Simulation summary

monoclinic In3Zr4Sc2 (space group C2/m)
functional: r2SCAN
field gradient Vzz (Sc): -3.08 ×10²¹ V/m²
field gradient's asymmetry (Sc): 0.18
quadrupole coupling size (Sc): 16.4 MHz
highest NQR line (Sc): 3.50 MHz

La3Au4In4 (space group Immm)
functional: r2SCAN
field gradient Vzz (In): 6.60 ×10²¹ V/m²
field gradient's asymmetry (In): 0.57
quadrupole coupling size (In): 123 MHz
highest NQR line (In): 20.0 MHz

rhombohedral TlMn3C4O12 (space group R32)
functional: r2SCAN+U
field gradient Vzz (Tl): -6.96 ×10²¹ V/m²
field gradient's asymmetry (Tl): 0.00
field gradient Vzz (Mn): -0.69 ×10²¹ V/m²
field gradient's asymmetry (Mn): 0.49
quadrupole coupling size (Mn): 5.51 MHz
highest NQR line (Mn): 1.58 MHz

AgMgSn2Te4 (space group P2/m)
functional: r2SCAN+rVV10
field gradient Vzz (Ag): 0.64 ×10²¹ V/m²
field gradient's asymmetry (Ag): 0.43
field gradient Vzz (Mg): 0.08 ×10²¹ V/m²
field gradient's asymmetry (Mg): 0.70
quadrupole coupling size (Mg): 0.394 MHz
highest NQR line (Mg): 0.110 MHz